Calculated properties

Mn$_{2}$Mg$_{2}$S$_{3}$Se (Cm) (+2% strain applied along the [001] axis) was studied in M06-2X, where its theoretical band gap equals 5.27 eV.